Computed values

## double perovskite Ca2GaO6Ta, temperature: 300, grain: 20
DFT-r2SCAN results
maximum directional lattice thermal conductivity at 300 K from the Boltzmann transport equation with r2SCAN: 5.94 W/m-K
isotropic average of the lattice thermal conductivity tensor at 300 K without isotopic disorder (phonon Boltzmann equation, r2SCAN meta-GGA): 5.62 W/m-K
four-phonon scattering fraction for heat-carrying modes at 300 K from the Boltzmann transport equation with r2SCAN: 6 %
thermal-conductivity-weighted median phonon mean free path at 300 K from r2SCAN BTE calculations: 32.7 nm

## ClIZn (space group #33), temperature: 300
DFT-r2SCAN results
maximum directional lattice thermal conductivity at 300 K from the Boltzmann transport equation with r2SCAN: 0.87 W/m-K
smallest principal value of the lattice thermal conductivity tensor at 300 K from the Boltzmann transport equation with r²SCAN: 0.59 W/m-K
r2SCAN Boltzmann-transport lattice thermal conductivity anisotropy (highest/lowest direction) at 300 K: 1.47
⟨Γ/ω⟩ (phonon BTE, r2SCAN, 300 K): 3.8 %
fraction of the phonon thermal conductivity carried by interband tunneling at 300 K (r2SCAN BTE): 11 %
four-phonon scattering fraction for heat-carrying modes at 300 K from the Boltzmann transport equation with r2SCAN: 26 %

## Li3PS4 (space group Pna21), temperature: 300
DFT-r2SCAN results
maximum directional lattice thermal conductivity at 300 K from the Boltzmann transport equation with r2SCAN: 1.42 W/m-K
isotropic average of the lattice thermal conductivity tensor at 300 K without isotopic disorder (phonon Boltzmann equation, r2SCAN meta-GGA): 1.31 W/m-K
four-phonon scattering fraction for heat-carrying modes at 300 K from the Boltzmann transport equation with r2SCAN: 14 %
thermal-conductivity-weighted median phonon mean free path at 300 K from r2SCAN BTE calculations: 22.7 nm

## As6HfK2O12 (space group #14), temperature: 300
DFT-r2SCAN results
maximum directional lattice thermal conductivity at 300 K from the Boltzmann transport equation with r2SCAN: 0.54 W/m-K
isotropic average of the lattice thermal conductivity tensor at 300 K without isotopic disorder (phonon Boltzmann equation, r2SCAN meta-GGA): 0.41 W/m-K
four-phonon scattering fraction for heat-carrying modes at 300 K from the Boltzmann transport equation with r2SCAN: 19 %
thermal-conductivity-weighted median phonon mean free path at 300 K from r2SCAN BTE calculations: 7.3 nm

## chalcopyrite CuGaS2 (space group I-42d), temperature: 300
DFT-r2SCAN results
maximum directional lattice thermal conductivity at 300 K from the Boltzmann transport equation with r2SCAN: 12.05 W/m-K
smallest principal value of the lattice thermal conductivity tensor at 300 K from the Boltzmann transport equation with r²SCAN: 10.57 W/m-K
r2SCAN Boltzmann-transport lattice thermal conductivity anisotropy (highest/lowest direction) at 300 K: 1.14
isotropic average of the lattice thermal conductivity tensor at 300 K without isotopic disorder (phonon Boltzmann equation, r2SCAN meta-GGA): 11.14 W/m-K
⟨Γ/ω⟩ (phonon BTE, r2SCAN, 300 K): 2.8 %
fraction of the phonon thermal conductivity carried by interband tunneling at 300 K (r2SCAN BTE): 2 %

## zirconium nickel tin half-Heusler, temperature: 300
DFT-r2SCAN results
maximum directional lattice thermal conductivity at 300 K from the Boltzmann transport equation with r2SCAN: 17.87 W/m-K
smallest principal value of the lattice thermal conductivity tensor at 300 K from the Boltzmann transport equation with r²SCAN: 17.87 W/m-K
r2SCAN Boltzmann-transport lattice thermal conductivity anisotropy (highest/lowest direction) at 300 K: 1.00
isotropic average of the lattice thermal conductivity tensor at 300 K without isotopic disorder (phonon Boltzmann equation, r2SCAN meta-GGA): 19.93 W/m-K
⟨Γ/ω⟩ (phonon BTE, r2SCAN, 300 K): 0.5 %
fraction of the phonon thermal conductivity carried by interband tunneling at 300 K (r2SCAN BTE): 1 %

## KSTe (space group #122), temperature: 300
r2SCAN+rVV10 results
maximum directional lattice thermal conductivity at 300 K from the Boltzmann transport equation with r2SCAN: 0.46 W/m-K
isotropic average of the lattice thermal conductivity tensor at 300 K without isotopic disorder (phonon Boltzmann equation, r2SCAN meta-GGA): 0.44 W/m-K
four-phonon scattering fraction for heat-carrying modes at 300 K from the Boltzmann transport equation with r2SCAN: 16 %
thermal-conductivity-weighted median phonon mean free path at 300 K from r2SCAN BTE calculations: 12.1 nm

## CuGaS5Zn3 (space group #20), temperature: 300
DFT-r2SCAN results
maximum directional lattice thermal conductivity at 300 K from the Boltzmann transport equation with r2SCAN: 16.25 W/m-K
isotropic average of the lattice thermal conductivity tensor at 300 K without isotopic disorder (phonon Boltzmann equation, r2SCAN meta-GGA): 15.77 W/m-K
four-phonon scattering fraction for heat-carrying modes at 300 K from the Boltzmann transport equation with r2SCAN: 15 %
thermal-conductivity-weighted median phonon mean free path at 300 K from r2SCAN BTE calculations: 317.2 nm

## M′-type samarium tantalate, temperature: 300
DFT-r2SCAN results
maximum directional lattice thermal conductivity at 300 K from the Boltzmann transport equation with r2SCAN: 9.31 W/m-K
isotropic average of the lattice thermal conductivity tensor at 300 K without isotopic disorder (phonon Boltzmann equation, r2SCAN meta-GGA): 7.64 W/m-K
four-phonon scattering fraction for heat-carrying modes at 300 K from the Boltzmann transport equation with r2SCAN: 4 %
thermal-conductivity-weighted median phonon mean free path at 300 K from r2SCAN BTE calculations: 39.0 nm

## lanthanum oxytelluride (La2O2Te) (space group #139), temperature: 300
DFT-r2SCAN results
maximum directional lattice thermal conductivity at 300 K from the Boltzmann transport equation with r2SCAN: 9.60 W/m-K
lattice thermal conductivity along the least conductive direction at 300 K (r2SCAN): 3.96 W/m-K
r2SCAN anisotropy ratio (max/min) of the lattice thermal conductivity κL at 300 K: 2.4
isotropic average of the lattice thermal conductivity tensor at 300 K without isotopic disorder (phonon Boltzmann equation, r2SCAN meta-GGA): 7.86 W/m-K
average frequency-normalised phonon broadening at 300 K at the r2SCAN level: 1.6 %
fraction of the phonon thermal conductivity carried by interband tunneling at 300 K (r2SCAN BTE): 1 %

## As2CaMg2 (space group #164)
DFT-r2SCAN results
maximum directional lattice thermal conductivity at 300 K from the Boltzmann transport equation with r2SCAN: 7.35 W/m-K
thermal-conductivity-weighted median phonon mean free path at 300 K from r2SCAN BTE calculations: 26.4 nm
isotropic average of the lattice thermal conductivity tensor at 300 K without isotopic disorder (phonon Boltzmann equation, r2SCAN meta-GGA): 6.99 W/m-K
four-phonon scattering fraction for heat-carrying modes at 300 K from the Boltzmann transport equation with r2SCAN: 7 %
κL/κL,bulk for a grain size of 50 nm (r2SCAN, 300 K): 59 %

## AsILa4O4 (space group #123), temperature: 300
r2SCAN+rVV10 results
maximum directional lattice thermal conductivity at 300 K from the Boltzmann transport equation with r2SCAN: 5.99 W/m-K
smallest principal value of the lattice thermal conductivity tensor at 300 K from r²SCAN with van der Waals interactions: 1.19 W/m-K
κL,max/κL,min (r2SCAN+vdW, 300 K): 5.0
isotropic average of the lattice thermal conductivity tensor at 300 K without isotopic disorder (phonon Boltzmann equation, r2SCAN meta-GGA): 4.39 W/m-K
mean fractional phonon linewidth ⟨Γ/ω⟩ at T = 300 K from vdW-corrected r²SCAN: 2.0 %
fraction of the phonon thermal conductivity carried by interband tunneling at 300 K (r2SCAN BTE): 3 %

## B2BaHfO6 (space group #148), temperature: 300
DFT-r2SCAN results
maximum directional lattice thermal conductivity at 300 K from the Boltzmann transport equation with r2SCAN: 2.46 W/m-K
smallest principal value of the lattice thermal conductivity tensor at 300 K from the Boltzmann transport equation with r²SCAN: 1.29 W/m-K
r2SCAN Boltzmann-transport lattice thermal conductivity anisotropy (highest/lowest direction) at 300 K: 1.90
isotropic average of the lattice thermal conductivity tensor at 300 K without isotopic disorder (phonon Boltzmann equation, r2SCAN meta-GGA): 2.10 W/m-K
average frequency-normalised phonon broadening at 300 K at the r2SCAN level: 4.8 %
thermal-conductivity-weighted median phonon mean free path at 300 K from r2SCAN BTE calculations: 4.4 nm

## CF2Ho2 (space group #164)
DFT-r2SCAN results
maximum directional lattice thermal conductivity at 300 K from the Boltzmann transport equation with r2SCAN: 7.67 W/m-K
thermal-conductivity-weighted median phonon mean free path at 300 K from r2SCAN BTE calculations: 28.8 nm
isotropic average of the lattice thermal conductivity tensor at 300 K without isotopic disorder (phonon Boltzmann equation, r2SCAN meta-GGA): 6.70 W/m-K
four-phonon scattering fraction for heat-carrying modes at 300 K from the Boltzmann transport equation with r2SCAN: 7 %

## O3-NaScO2 (space group R-3m), temperature: 300
DFT-r2SCAN results
maximum directional lattice thermal conductivity at 300 K from the Boltzmann transport equation with r2SCAN: 15.41 W/m-K
isotropic average of the lattice thermal conductivity tensor at 300 K without isotopic disorder (phonon Boltzmann equation, r2SCAN meta-GGA): 12.58 W/m-K
four-phonon scattering fraction for heat-carrying modes at 300 K from the Boltzmann transport equation with r2SCAN: 9 %
thermal-conductivity-weighted median phonon mean free path at 300 K from r2SCAN BTE calculations: 15.7 nm

## CaCdF4 (space group #166), temperature: 300
DFT-r2SCAN results
maximum directional lattice thermal conductivity at 300 K from the Boltzmann transport equation with r2SCAN: 4.04 W/m-K
lattice thermal conductivity along the least conductive direction at 300 K (r2SCAN): 3.49 W/m-K
r2SCAN anisotropy ratio (max/min) of the lattice thermal conductivity κL at 300 K: 1.2
isotropic average of the lattice thermal conductivity tensor at 300 K without isotopic disorder (phonon Boltzmann equation, r2SCAN meta-GGA): 3.87 W/m-K
⟨Γ/ω⟩ (phonon BTE, r2SCAN, 300 K): 5.0 %
thermal-conductivity-weighted median phonon mean free path at 300 K from r2SCAN BTE calculations: 4.8 nm

## F6PtRa (space group #148), temperature: 300
DFT-r2SCAN results
maximum directional lattice thermal conductivity at 300 K from the Boltzmann transport equation with r2SCAN: 3.96 W/m-K
lattice thermal conductivity along the least conductive direction at 300 K (r2SCAN): 1.91 W/m-K
r2SCAN anisotropy ratio (max/min) of the lattice thermal conductivity κL at 300 K: 2.1
isotropic average of the lattice thermal conductivity tensor at 300 K without isotopic disorder (phonon Boltzmann equation, r2SCAN meta-GGA): 2.59 W/m-K
average frequency-normalised phonon broadening at 300 K at the r2SCAN level: 2.6 %
fraction of the phonon thermal conductivity carried by interband tunneling at 300 K (r2SCAN BTE): 5 %

## spinel MgO4Rh2, temperature: 300, grain: 20
DFT-r2SCAN results
maximum directional lattice thermal conductivity at 300 K from the Boltzmann transport equation with r2SCAN: 55.93 W/m-K
isotropic average of the lattice thermal conductivity tensor at 300 K without isotopic disorder (phonon Boltzmann equation, r2SCAN meta-GGA): 56.22 W/m-K
four-phonon scattering fraction for heat-carrying modes at 300 K from the Boltzmann transport equation with r2SCAN: 3 %
thermal-conductivity-weighted median phonon mean free path at 300 K from r2SCAN BTE calculations: 205.7 nm

## calcium tantalum oxynitride (CaTaO2N) (space group #26)
DFT-r2SCAN results
maximum directional lattice thermal conductivity at 300 K from the Boltzmann transport equation with r2SCAN: 4.23 W/m-K
thermal-conductivity-weighted median phonon mean free path at 300 K from r2SCAN BTE calculations: 19.5 nm
isotropic average of the lattice thermal conductivity tensor at 300 K without isotopic disorder (phonon Boltzmann equation, r2SCAN meta-GGA): 3.92 W/m-K
four-phonon scattering fraction for heat-carrying modes at 300 K from the Boltzmann transport equation with r2SCAN: 7 %

## CCl2OTh2 (space group #115), temperature: 300
DFT-r2SCAN results
maximum directional lattice thermal conductivity at 300 K from the Boltzmann transport equation with r2SCAN: 5.63 W/m-K
lattice thermal conductivity along the least conductive direction at 300 K (r2SCAN): 1.33 W/m-K
r2SCAN anisotropy ratio (max/min) of the lattice thermal conductivity κL at 300 K: 4.2
isotropic average of the lattice thermal conductivity tensor at 300 K without isotopic disorder (phonon Boltzmann equation, r2SCAN meta-GGA): 4.22 W/m-K
average frequency-normalised phonon broadening at 300 K at the r2SCAN level: 2.3 %
fraction of the phonon thermal conductivity carried by interband tunneling at 300 K (r2SCAN BTE): 4 %

## delafossite CuScO2 (space group R-3m), temperature: 300
DFT-r2SCAN results
maximum directional lattice thermal conductivity at 300 K from the Boltzmann transport equation with r2SCAN: 29.94 W/m-K
smallest principal value of the lattice thermal conductivity tensor at 300 K from the Boltzmann transport equation with r²SCAN: 19.37 W/m-K
r2SCAN Boltzmann-transport lattice thermal conductivity anisotropy (highest/lowest direction) at 300 K: 1.55
isotropic average of the lattice thermal conductivity tensor at 300 K without isotopic disorder (phonon Boltzmann equation, r2SCAN meta-GGA): 23.35 W/m-K
⟨Γ/ω⟩ (phonon BTE, r2SCAN, 300 K): 1.6 %
fraction of the phonon thermal conductivity carried by interband tunneling at 300 K (r2SCAN BTE): 1 %

## NaAlH4 (space group I41/a), temperature: 300
DFT-r2SCAN results
maximum directional lattice thermal conductivity at 300 K from the Boltzmann transport equation with r2SCAN: 3.06 W/m-K
isotropic average of the lattice thermal conductivity tensor at 300 K without isotopic disorder (phonon Boltzmann equation, r2SCAN meta-GGA): 2.85 W/m-K
four-phonon scattering fraction for heat-carrying modes at 300 K from the Boltzmann transport equation with r2SCAN: 21 %
thermal-conductivity-weighted median phonon mean free path at 300 K from r2SCAN BTE calculations: 6.1 nm
r2SCAN-BTE κl ∥ a at 300 K: 3.06 W/m-K
BTE-calculated b-direction phonon thermal conductivity κph at 300 K in r2SCAN: 3.06 W/m-K

## LiLuMgN2 (space group #156)
DFT-r2SCAN results
maximum directional lattice thermal conductivity at 300 K from the Boltzmann transport equation with r2SCAN: 11.06 W/m-K
thermal-conductivity-weighted median phonon mean free path at 300 K from r2SCAN BTE calculations: 31.3 nm
isotropic average of the lattice thermal conductivity tensor at 300 K without isotopic disorder (phonon Boltzmann equation, r2SCAN meta-GGA): 8.74 W/m-K
four-phonon scattering fraction for heat-carrying modes at 300 K from the Boltzmann transport equation with r2SCAN: 7 %

## Pb2TeO5 (space group C2/c), temperature: 300
DFT-r2SCAN results
maximum directional lattice thermal conductivity at 300 K from the Boltzmann transport equation with r2SCAN: 1.97 W/m-K
smallest principal value of the lattice thermal conductivity tensor at 300 K from the Boltzmann transport equation with r²SCAN: 1.09 W/m-K
r2SCAN Boltzmann-transport lattice thermal conductivity anisotropy (highest/lowest direction) at 300 K: 1.81
isotropic average of the lattice thermal conductivity tensor at 300 K without isotopic disorder (phonon Boltzmann equation, r2SCAN meta-GGA): 1.48 W/m-K
average frequency-normalised phonon broadening at 300 K at the r2SCAN level: 4.8 %
r2SCAN coherence fraction κC/(κP + κC) at 300 K: 24 %

## Li6O4 (space group #12), temperature: 300
DFT-r2SCAN results
maximum directional lattice thermal conductivity at 300 K from the Boltzmann transport equation with r2SCAN: 8.18 W/m-K
isotropic average of the lattice thermal conductivity tensor at 300 K without isotopic disorder (phonon Boltzmann equation, r2SCAN meta-GGA): 7.21 W/m-K
four-phonon scattering fraction for heat-carrying modes at 300 K from the Boltzmann transport equation with r2SCAN: 12 %
thermal-conductivity-weighted median phonon mean free path at 300 K from r2SCAN BTE calculations: 11.0 nm

## Ge2N2O (space group #36), temperature: 300
DFT-r2SCAN results
maximum directional lattice thermal conductivity at 300 K from the Boltzmann transport equation with r2SCAN: 48.55 W/m-K
isotropic average of the lattice thermal conductivity tensor at 300 K without isotopic disorder (phonon Boltzmann equation, r2SCAN meta-GGA): 43.25 W/m-K
four-phonon scattering fraction for heat-carrying modes at 300 K from the Boltzmann transport equation with r2SCAN: 8 %
thermal-conductivity-weighted median phonon mean free path at 300 K from r2SCAN BTE calculations: 228.9 nm

## CsK4SbTe (space group #123), temperature: 300
r2SCAN+rVV10 results
maximum directional lattice thermal conductivity at 300 K from the Boltzmann transport equation with r2SCAN: 0.67 W/m-K
smallest principal value of the lattice thermal conductivity tensor at 300 K from the Boltzmann transport equation with r²SCAN: 0.63 W/m-K
r2SCAN Boltzmann-transport lattice thermal conductivity anisotropy (highest/lowest direction) at 300 K: 1.06
isotropic average of the lattice thermal conductivity tensor at 300 K without isotopic disorder (phonon Boltzmann equation, r2SCAN meta-GGA): 0.65 W/m-K
⟨Γ/ω⟩ (phonon BTE, r2SCAN, 300 K): 7.3 %
thermal-conductivity-weighted median phonon mean free path at 300 K from r2SCAN BTE calculations: 15.6 nm

## Ba3SiO (space group Pnma), temperature: 300
r2SCAN+rVV10 results
maximum directional lattice thermal conductivity at 300 K from the Boltzmann transport equation with r2SCAN: 1.53 W/m-K
isotropic average of the lattice thermal conductivity tensor at 300 K without isotopic disorder (phonon Boltzmann equation, r2SCAN meta-GGA): 1.48 W/m-K
mean fractional phonon linewidth ⟨Γ/ω⟩ at T = 300 K from vdW-corrected r²SCAN: 4.9 %
relative coherence contribution to the lattice thermal conductivity at 300 K (dispersion-corrected r2SCAN): 17 %
four-phonon scattering fraction for heat-carrying modes at 300 K from the Boltzmann transport equation with r2SCAN: 13 %
thermal-conductivity-weighted median phonon mean free path at 300 K from r2SCAN BTE calculations: 7.7 nm

## γ-trilithium phosphate
DFT-r2SCAN results
maximum directional lattice thermal conductivity at 300 K from the Boltzmann transport equation with r2SCAN: 13.60 W/m-K
thermal-conductivity-weighted median phonon mean free path at 300 K from r2SCAN BTE calculations: 59.6 nm
isotropic average of the lattice thermal conductivity tensor at 300 K without isotopic disorder (phonon Boltzmann equation, r2SCAN meta-GGA): 12.63 W/m-K
four-phonon scattering fraction for heat-carrying modes at 300 K from the Boltzmann transport equation with r2SCAN: 6 %

## CuGaS4Zn2 (space group #31), temperature: 300
DFT-r2SCAN results
maximum directional lattice thermal conductivity at 300 K from the Boltzmann transport equation with r2SCAN: 15.57 W/m-K
isotropic average of the lattice thermal conductivity tensor at 300 K without isotopic disorder (phonon Boltzmann equation, r2SCAN meta-GGA): 15.23 W/m-K
four-phonon scattering fraction for heat-carrying modes at 300 K from the Boltzmann transport equation with r2SCAN: 14 %
thermal-conductivity-weighted median phonon mean free path at 300 K from r2SCAN BTE calculations: 322.2 nm

## HfN2Ra (space group #129), temperature: 300
DFT-r2SCAN results
maximum directional lattice thermal conductivity at 300 K from the Boltzmann transport equation with r2SCAN: 7.35 W/m-K
lattice thermal conductivity along the least conductive direction at 300 K (r2SCAN): 3.63 W/m-K
r2SCAN anisotropy ratio (max/min) of the lattice thermal conductivity κL at 300 K: 2.0
isotropic average of the lattice thermal conductivity tensor at 300 K without isotopic disorder (phonon Boltzmann equation, r2SCAN meta-GGA): 6.12 W/m-K
average frequency-normalised phonon broadening at 300 K at the r2SCAN level: 1.7 %
fraction of the phonon thermal conductivity carried by interband tunneling at 300 K (r2SCAN BTE): 2 %

## Bi2Ca3Ge3O12 (space group #230), temperature: 300
DFT-r2SCAN results
maximum directional lattice thermal conductivity at 300 K from the Boltzmann transport equation with r2SCAN: 1.61 W/m-K
isotropic average of the lattice thermal conductivity tensor at 300 K without isotopic disorder (phonon Boltzmann equation, r2SCAN meta-GGA): 1.62 W/m-K
four-phonon scattering fraction for heat-carrying modes at 300 K from the Boltzmann transport equation with r2SCAN: 7 %
thermal-conductivity-weighted median phonon mean free path at 300 K from r2SCAN BTE calculations: 8.4 nm